At the DFT-PBEsol level, the (11-20) surface of CdSiAs2 (R3m) (8.2 Å film) shows a surface energy of 0.30 J/m². According to DFT-PBEsol, a H-for-O substitution in tetragonal K2NiO2 (I4/mmm) (under -1% of biaxial strain in the (001) plane, 1 in 10) has a lattice constant a of 3.879 Å, a lattice constant c of 12.65 Å, a mean distance from the doped site to its nearest neighbour of 1.578 Å and a change in volume per atom of -0.370 %. According to DFT-r2SCAN, the (100) facet of orthorhombic Ru2Si (Pnma) (7.9 Å film) has a work function of 4.46 eV. According to revPBE, monoclinic ordered Mg0.8Zn0.1Cd0.1O (C2/m) (remark: doubtful: it includes the strain energy of another functional's geometry) has an energy of mixing from Mg4ZnO5 and Mg4CdO5 in the Immm structure of 2.044 meV/atom.